Calculated properties

With r2SCAN, we obtain for a (110) slab of PtAg3 in Pm-3m (top layer half a plane of PtAg, then 2 Ag) a surface formation energy of 1.26 J m-2.

Calculations on a (100) slab of Bi4Te5Se in C2/m (top layer half a plane of TeSe, then Bi) with r2SCAN+rVV10 yield a surface formation energy of 0.40 J m-2.

With r2SCAN, we obtain for the (10-10) surface of Nb4VS8 in P63/mmc (ending in half a plane of Nb over 2 S) a surface formation energy of 1.19 J m-2.

With r2SCAN, we obtain for a (001) slab of Sc2Zr2O7 in C2/m (top layer half a plane of Sc, then 2 O) a surface formation energy of 0.90 J m-2.

Calculations on a (013) slab of Y3C in Immm (top layer half a plane of Y, then half a plane of Y, half a plane of C, half a plane of Y, half a plane of Y and Y) with r2SCAN+rVV10 yield a surface formation energy of 1.24 J m-2.

Calculations on a (102) slab of NiPt3 in P4/mmm (top layer Pt, then NiPt) with r2SCAN yield a surface formation energy of 1.78 J m-2.

With r2SCAN, we obtain for a (10-12) slab of anti-NiAs-type rhodium monoboride (top layer Rh, then 2 B) a surface formation energy of 1.97 J m-2.

With r2SCAN, we obtain for a (001) slab of CaRuO4 in Pbcn (top layer O, then O and CaRu) a surface formation energy of 0.59 J m-2.

With r2SCAN+rVV10, we obtain for the (0001) surface of Sb3Se4 in R-3m (ending in Se over Sb) a surface formation energy of 0.16 J m-2.

Calculations on a (010) slab of Rb2Pt3US6 in Fmmm (top layer half a plane of Rb, then Rb) with r2SCAN yield a surface formation energy of 0.18 J m-2.

Calculations on a (10-1) slab of C6H12N2O6P2Zn2 in P21/c (top layer H, then half a plane of C, N and OH) with r2SCAN+rVV10 yield a surface formation energy of 0.53 J m-2.

Calculations on a (001) slab of EuSi2 (europium disilicide) in I41/amd (top layer half a plane of Eu, then Si) with r2SCAN yield a surface formation energy of 1.18 J m-2.

With r2SCAN, we obtain for a (001) slab of Ni2SnP in Pnma (top layer Ni (out of 4 Ni), then SnP, 3 Ni (out of 4 Ni) and SnP) a surface formation energy of 1.52 J m-2.

With r2SCAN, we obtain for a (001) slab of La2Rh5B4 in Fmmm (top layer half a plane of Rh, then La) a surface formation energy of 2.07 J m-2.

With r2SCAN, we obtain for the (010) surface of BaZnTe2O7 in Ama2 (ending in Ba over 2 O) a surface formation energy of 0.54 J m-2.

With r2SCAN, we obtain for a (100) slab of cubic Laves phase TmIr2 (top layer half a plane of Tm, then 2 Ir) a surface formation energy of 2.17 J m-2.

With r2SCAN, we obtain for a (101) slab of LaMgSi2 in I41/amd (top layer La, then Mg, La and Si) a surface formation energy of 1.25 J m-2.

With r2SCAN, we obtain for a (210) slab of InAl3As4 in P-43m (top layer half a plane of InAl, then As) a surface formation energy of 1.09 J m-2.

With r2SCAN, we obtain for a (021) slab of novgorodovaite (Ca2(C2O4)Cl2·2H2O) (top layer O2Cl, then C) a surface formation energy of 0.32 J m-2.

With r2SCAN, we obtain for a (001) slab of Cs2GaH3P4O14 in P21/c (top layer O, then H) a surface formation energy of 0.26 J m-2.

Calculations on the (001) surface of Sr2FeO4 in I4/mmm (ending in O over Sr) with r2SCAN yield a surface formation energy of 0.65 J m-2.

With r2SCAN, we obtain for a (102) slab of HoBi2O4Cl in P4/mmm (top layer O, then O and Bi) a surface formation energy of 0.61 J m-2.

With r2SCAN, we obtain for the (10-11) surface of Hf2NbC3 in P-3m1 (ending in half a plane of Nb over C) a surface formation energy of 2.59 J m-2.

Calculations on a (102) slab of AgCuPO4 in Pbca (top layer AgO, then half a plane of O, half a plane of O, P, Cu, PO and 2 O) with r2SCAN yield a surface formation energy of 0.60 J m-2.

Calculations on a (001) slab of orthorhombic Gd2TiO5 (top layer O, then Gd) with r2SCAN yield a surface formation energy of 1.37 J m-2.

Calculations on a (401) slab of CuMg4O5 in C2/m (top layer O, then CuMg4O3) with r2SCAN yield a surface formation energy of 0.84 J m-2.

With r2SCAN, we obtain for a (100) slab of TlBF4 (thallium(I) tetrafluoroborate) in Pnma (top layer F (out of BF3), then BF2 (out of BF3), TlF, TlF, BF3, BF3 and TlF) a surface formation energy of 0.20 J m-2.

With r2SCAN, we obtain for a (10-10) slab of Hf6CN2 in P-31m (top layer Hf2N, then Hf2C) a surface formation energy of 2.26 J m-2.

Calculations on a (100) slab of B19 TiAu in Pmma (top layer TiAu, then TiAu) with r2SCAN yield a surface formation energy of 1.66 J m-2.

With r2SCAN, we obtain for a (010) slab of YCd4O(BO3)3 in Cm (top layer O, then B) a surface formation energy of 1.26 J m-2.

With r2SCAN+rVV10, we obtain for the (001) surface of NaBr·2H2O in P21/c (ending in Na over H) a surface formation energy of 0.29 J m-2.

With r2SCAN, we obtain for a (0001) slab of Sr3(AsO4)2 (strontium orthoarsenate) in R-3m (top layer Sr, then 3 O) a surface formation energy of 0.69 J m-2.